Calculated properties

SnSrTe₂ [Cm, no. 8] was studied in PET-MAD-S 1.6 (machine-learned potential), where its formation energy equals -1.17 eV atom⁻¹. Within r²SCAN+rVV10, Co₂MgB₂ [I4/mmm, no. 139] is found to have a formation energy of -0.24 eV atom⁻¹. Be₂Ge₂P₃Sb [C2, no. 5] was studied in r²SCAN, where its formation energy equals -0.21 eV atom⁻¹. Within PBEsol, Pb₃Zn₂S₃Se₂ [R3̄m, no. 166] is found to have a formation energy of -0.48 eV atom⁻¹. Within PET-OMAD-S (machine-learned potential), CsZn2GaSe4 [I222] is found to have a formation energy of -0.64 eV atom⁻¹. Within PBEsol+SOC, VRh2Pt [P4/mmm] (remark: doubtful: it includes the strain energy of another functional's geometry) is found to have a formation energy of -0.43 eV atom⁻¹. Y₂La₂GePTe₂ [P2/m, no. 10] was studied in WC, where its formation energy equals -1.46 eV atom⁻¹. LaTaNbRu3 [I4/mmm] was studied in r²SCAN, where its formation energy equals -0.33 eV atom⁻¹. Ti₂ZrN₃ [P6̄m2, no. 187] was studied in PET-OMAD-S (machine-learned potential), where its formation energy equals -1.84 eV atom⁻¹. GaIn₂N₃ [Pm, no. 6] was studied in SevenNet-0 (machine-learned potential), where its formation energy equals -0.09 eV atom⁻¹. Within LDA, YRbS₂ [P3̄m1, no. 164] is found to have a formation energy of -2.16 eV atom⁻¹. Within PET-OMat-S (machine-learned potential), ZrSc₂Te₄ [Cmmm, no. 65] is found to have a formation energy of -1.11 eV atom⁻¹. Within HSE06, ZrAg2In [P4mm] is found to have a formation energy of -0.11 eV atom⁻¹. Within PBEsol, Sn₂GaZnBa [I4̄m2, no. 119] is found to have a formation energy of -0.41 eV atom⁻¹. HgCd₆Se₃Te₄ [R3m, no. 160] was studied in HSE06, where its formation energy equals -0.60 eV atom⁻¹. Within MACE-MPA-0 (machine-learned potential), AlNiMoW [F4̄3m, no. 216] is found to have a formation energy of -0.01 eV atom⁻¹.